Simulation summary

We ran rev-vdW-DF2 on an ordered monolayer of the sulfonic acid C18H38O3S (R-SO3H → RSO3* + H*, R = octadecyl, H* on a surface anion) on clean rutile GeO<sub>2</sub>(110) slab (2.8 molecules per nm², 1 per cell) (remark: this kind of calculation missed its lab check; sensitive to the slab's thickness; such tilts were far too large) and found that its polar angle of the tail axis measured from the substrate normal is 59 °.